Computed values

compound	symmetry	case	method	remark	result
La2Rh3AuGe4	P-4m2	-	r²SCAN	-	field gradient Vzz (Au) 5.98 ×10²¹ V/m²; field gradient's asymmetry (Au) 0.00
Ba2InGaS5	Cmc21	-	r²SCAN+rVV10	-	rms displacement along one axis at 298 K (Ba) 0.107 Å; rms displacement along one axis at 298 K (In) 0.112 Å; rms displacement along one axis at 298 K (Ga) 0.107 Å; rms displacement along one axis at 298 K (S) 0.112 Å
barium yttrium manganese telluride (BaYMnTe4)	P2_1/m	-	r²SCAN+rVV10 shifted to the HSE06 gap	-	direct absorption at 589 nm 14 per μm
Rb3TlTe4	Immm	-	r²SCAN shifted to the HSE06 gap+SOC	-	direct absorption at 589 nm 23 per μm
H-type La2Si2O7	-	As atom occupying a Si lattice site, 2i, frac. coords. 0.16 0.81 0.09, growth conditions minimizing the defect's E_form	r²SCAN with HSE06 band edges	-	formation energy with Fermi level in mid gap 0.79 eV
lanthanum copper sulfide (LaCuS2)	P2_1/c	-	GW (G₀W₀@r²SCAN)	-	calculated band gap 2.24 eV
PdS2O6F2	P-3	temperature: 300 K	r²SCAN+rVV10	-	lattice thermal conductivity 1.9 W/(m K); isotopically pure lattice thermal conductivity 1.9 W/(m K); lattice thermal conductivity in 100 nm grains 1.5 W/(m K); lattice thermal diffusivity 0.93 mm²/s; heat capacity weighted anharmonic linewidth percent of frequency 3.0
ternary skutterudite Rh2Ge3Se3	-	interstitial H atom	DD-RSH-CAM	-	transition level above valence band (+1/-1) 0.13 eV; transition level below conduction band (+1/-1) 0.75 eV
yttrium selenide (YSe2)	P2_1/c	-	r²SCAN+SOC	The undoped crystal's own electrons and holes change the coefficient by 10 μV/K or more up to 10¹⁹ per cm³ at 600 K and up to 10¹⁹ at 900 K, and the second set's often at heavier doping and lower temperature too. Those values hang on the gap, and on giving electrons and holes the same relaxation time. r2SCAN usually makes a gap too narrow. HSE06 gives these bands a gap of 0.54 eV	undoped conductivity over relaxation time (best conducting, 300 K) 0.038 ×10¹⁸ per Ω m s
AgInSe2(101)/ZnSnAs2(101) heterojunction, fit 2	-	-	r²SCAN+rVV10 with dielectric-dependent hybrid r²SCAN band edges	this method missed its lab check	valence offset (film less substrate) -0.49 eV; conduction offset (film less substrate) -0.07 eV
CaSb2Te4	R-3m	holes	r²SCAN+SOC	The undoped crystal's own electrons and holes change the coefficient by 10 μV/K or more up to 10¹⁸ per cm³ at 600 K and up to 10¹⁹ at 900 K, and the second set's often at heavier doping and lower temperature too. Those values, of which some even have their sign reversed, hang on the gap, and on giving electrons and holes the same relaxation time. r2SCAN usually makes a gap too narrow. HSE06 gives these bands a gap of 0.53 eV	highest power factor over relaxation time (with a coefficient of at least 100 microvolt per K, 900 K) 13 ×10¹⁰ W/(m K² s)
ThCr2Si2-type RbCo2Se2	-	-	HSE06	-	calculated band gap 1.30 eV
PbOs2O2Cl6	Immm	189Os Mössbauer spectroscopy	r²SCAN+rVV10	-	quadrupole coupling (Os) -20.11 mm/s; field gradient Vzz (Os) -28.2 ×10²¹ V/m²; field gradient's asymmetry (Os) 0.12
La3BeVS7	P63	-	r²SCAN+SOC	-	orbital moments (spins along [−0.20 1 0], V) -0.022 μB
AcPuPO2	Cmcm	-	r²SCAN shifted to the HSE06 gap	-	onset of direct absorption at 10 per μm 1.73 eV
Ca4GeN4	P2_1/c	Sb atom occupying a Ge lattice site, defect formation energy minimized over growth conditions	r²SCAN with HSE06 band edges	further charges may be stable	formation energy with Fermi level at valence band top (charge +1) 1.44 eV